r2SCAN predicts that Cu2 In1 Rh1 Sc4 in R$\bar{3}$m, rhombohedral has a per-atom electron population of the occupied In(5s) states of 1.3, a DOS-weighted average of E − E$_{F}$ over occupied In 5s states of -6.13 eV, a per-atom electron population of the occupied In(5p) states of 2.9 and a DOS-weighted average of E − E$_{F}$ over occupied In 5p states of -2.37 eV.
HSE06 gives NdCoB5O10 in P21/c (remark: 4f levels left out) a theoretical E$_{g}$ (direct) of 5.06 eV.
HSE06 gives NiV2O6 in C2/m a theoretical band gap of 3.67 eV.
r2SCAN gives B3 Cs1 Eu1 H12 in P2$_{1}$2$_{1}$2, orthorhombic an average volume per atom of 11.3 Å^3/atom.
r2SCAN predicts that Al1 B1 Ba1 F2 O3 in P$\bar{6}$2c, hexagonal has a V$_{zz}$ at the O nucleus of 6.52 ×10²¹ V/m², an asymmetry parameter of the electric field gradient at O of 0.29, a magnitude of the O quadrupole coupling constant of 4.04 MHz, a highest zero-field quadrupole resonance frequency of the O nuclei of 1.19 MHz, a V$_{zz}$ at the F nucleus of 4.66 ×10²¹ V/m² and an asymmetry parameter of the electric field gradient at F of 0.00.
r2SCAN predicts that Cu2 Pd5 Pt5 in C2/m, monoclinic has a theoretical band gap including spin-orbit coupling of 0.00 eV.
r²SCAN+rVV10 gives Sb2 Sr1 Zn2 in Amm2, orthorhombic a Zn–Sb nearest-neighbor distance of 2.67 Å and a Sr–Sb nearest-neighbor distance of 3.35 Å.
r2SCAN predicts that C1 N4 Ti5 in R$\bar{3}$m, rhombohedral has a Ti 3d contribution to N(E$_{F}$) in states per eV per Ti atom of 0.66, a C 2p contribution to N(E$_{F}$) in states per eV per C atom of 0.11 and a N 2p contribution to N(E$_{F}$) in states per eV per N atom of 0.11.
r2SCAN gives Ta2Pd3 in I4/mmm an average volume per atom of 15.9 Å^3/atom.
r2SCAN predicts that KEuMnH6 in F-43m has an average net Bader charge per K atom of 0.77 e, an average net Bader charge per Eu atom of 1.55 e, an average net Bader charge per Mn atom of 0.89 e and an average net Bader charge per H atom of -0.54 e.
r²SCAN+SOC gives Bi1 Na5 O5 in C2/m, monoclinic an energy separation of the spin-split valence bands of 0.00 meV, a spin-splitting coefficient α$_{VB}$ of 0.00 eV Å, an energy separation of the spin-split conduction bands of 0.00 meV and a conduction-band spin-splitting constant α of 0.00 eV Å.
r2SCAN gives Mg1 O4 W1 in Pbcn, orthorhombic an electron mass parallel to the b-axis of 3.0 m₀, an electron mass parallel to the a-axis of 5.4 m₀ and an electron effective mass along [001] of 26 m₀.